We ran r2SCAN+rVV10 on K2NaSb (P42/mmc) and found that its atomic volume is 32.7 Å3/atom.